Crystal; System; Functional; Remark; Change in the electron barrier on polarization switching (pointing away from the electrode minus toward it) [eV]; Effective screening length [Å]
ferroelectric o-phase (Pca21) ZrO2 (111) layer between two grounded Ru (0001) contacts; 6 cation planes thick, hcp Ru strained to fit the film, abrupt single-domain model, polarization counted from cubic fluorite, with 1/2 O removed and 1/2 N added for each outermost cation at its top interface, at the top electrode; r2SCAN+rVV10; "this method missed its lab check; includes any change in the interface's bonding"; 0.09; 0.013